Compound; Symmetry; System; Theory; Remark; Result
gaseous MoCpCl(CO); -; name: carbonylchloro(cyclopentadienyl)molybdenum; ωB97M-V//ωB97X-D3(BJ); a ground state's spin is unsure; ΔE_relax (cation, neutral geometry → cation geometry) -0.48 eV
the gas-phase reaction TeCl(NMe2) → TeCl + NMe2; -; -; PBE0-D3(BJ); "not checked against measurements; spin-orbit coupling is treated only roughly"; "bond strength as the dissociation enthalpy at T = 298 K 187.6 kJ/mol; reaction entropy change at 298 K, 1 bar 167 J/(mol K)"
MoSi₂ (molybdenum disilicide); #139; freestanding 0.78-nm-thick (001)-oriented thin film, 6-atomic-layer slab, both surfaces Si-terminated, unrelaxed spacing of 1.29 Å to the subsurface Mo layer, T = 300 K, transport along [010]; PBEsol + non-self-consistent spin-orbit coupling on rescaled r2SCAN geometries; "not checked against measurements; very sensitive to the Fermi level"; "conductance per unit width in the ballistic limit 3.79 G₀/nm; area-normalized ballistic conductance 0.377 ×10¹⁵ S/m²; ballistic conductance per unit area normalised by its bulk value 3.22; electrical conductivity normalized to the bulk value for the same constant relaxation time 2.34"
4H-silicon carbide; -; V_Si center, 4H host, h site of the Si sublattice, -1 charge state, spin-3/2, near-C3v symmetry; r2SCAN on HSE06 geometries; -; "spin population summed over all C atoms 2.88 electrons; spin population summed over all Si atoms 0.12 electrons"
polar o-phase (Pca21) HfO₂ (101) film with 8 layers of metal ions and vacuum on both sides; -; polar axis along c, 1 HCl adsorbed on each surface per 36 Å² cell; LDA on r2SCAN+rVV10 geometries; "not checked against measurements; it may have no barrier to the lower form; sensitive to the arrangement of H; only metastable"; vacuum-level shift on going from the negatively to the positively polarised face -2.05 eV
a-InGaZnO (In:Ga:Zn = 1:3:6); -; random atom, pristine; HSE06 ΔSCF on r2SCAN geometries; "not checked against measurements; a learned potential made the glass"; "chemical shift of the O 1s binding energy with respect to its average in the defect-free film, averaged over the 3 O atoms bound to 1 In and 3 Zn -0.56 eV; mean Zn 2p core-level binding-energy shift over 8 sites (relative to the Zn mean in the defect-free film) 0.06 eV; Zn 2p chemical shift with respect to the average Zn 2p binding energy in the defect-free film, lowest of 8 sites -0.40 eV; Eb(Zn 2p, highest of 8 sites) − Eb(Zn 2p, defect-free film mean) 0.62 eV; 1σ of the Zn 2p CLS (N = 8 sites) 0.36 eV"
reaction HCl* + O* → OH* + Cl* on Al-terminated γ-TiAl(110); -; -; rev-vdW-DF2; -; "length of the breaking Cl-H bond in the transition state 1.36 Å; dTS(H-O), forming bond 1.59 Å; imaginary frequency of the transition state (magnitude, rigid slab) 58 cm⁻¹; net atomic Bader charges summed over the adsorbate in the transition state -1.65 e; zero-point energy correction to the forward activation energy 0.01 eV"
reaction TiBr(a) → Ti(a) + Br(a) on TiN(100) with a mixed N/Ti termination; -; -; r2SCAN+rVV10//rev-vdW-DF2; "the same calculation in rev-vdW-DF2 missed its lab check; the top lies below the separated reactants or products"; energy barrier for the surface reaction from the adsorbed initial state 1.03 eV
amorphous GaZnO_x (Ga/Zn = 1/2); -; "O atom (bonded to 2 Ga and 2 Zn; 3.85 Å from the defect) at interstitial H (charge -1; as a hydroxyl; nearest metals Zn at 2.3 Å, Zn at 2.4 Å, Ga at 2.6 Å, Ga at 2.6 Å and Ga at 2.9 Å)"; r²SCAN; "such values missed their lab check; a learned potential made the glass; metals trap two of the electrons, and in HSE06 such forms are almost never as stable as charge +1"; "C_Q(¹⁷O) 2.11 MHz; EFG tensor asymmetry 0.45"
clean W(110); -; "reaction Mo(NMe2)4 → Mo(NMe2)3* + NMe2* (Mo(NMe2)4 = tetrakis(dimethylamido)molybdenum) at a full inhibitor layer of (dimethylamino)trimethylsilane (bound by SiMe3(NMe2) → SiC5H14N* + ½ H2; 2.0 per nm²), 1.48 nm² of surface per supercell"; r2SCAN+rVV10; "not checked against measurements; the inhibitors move aside, over an unknown barrier"; "ΔE‡ relative to the separated reactants 1.75 eV; transition-state energy relative to the adsorbed state 2.34 eV; ΔETS, inhibited minus uninhibited surface, each at its best site 6.56 eV"
He + Sr system (two neutral atoms in free space); -; spin treatment: unrestricted, state: lowest found; scalar-relativistic CCSD(T); unlike r2SCAN's; "twice the total spin projection (2S_z) at 0.07 Å 2; twice the total spin projection (2S_z) at 0.1 Å 0.00; twice the total spin projection (2S_z) at 0.125 Å 0.00; twice the total spin projection (2S_z) at 0.15 Å 0.00; twice the total spin projection (2S_z) at 0.4 Å 0.00; twice the total spin projection (2S_z) at 0.45 Å 0.00"
surface-hydroxylated α-Al₂O₃(0001) with bridge-bonded OH at an areal density of 15.3 nm⁻²; -; "band of the bend of CH bonded to two C and Hf (mixed with the C-C stretch of CH bonded to two C and Hf; the highest in wavenumber of 8 such; one mode per cell) at the reacting site after the step O-H* + Hf(MeCp)2Me(OMe) → O-Hf(MeCp)2(OMe)* + CH4, computational cell 1.4 nm² in area"; GGA-PBEsol; "not checked against measurements; the product may have lower forms; rough, from few k-points"; infrared band strength per cell, summed over the two in-plane axes 2.6 km/mol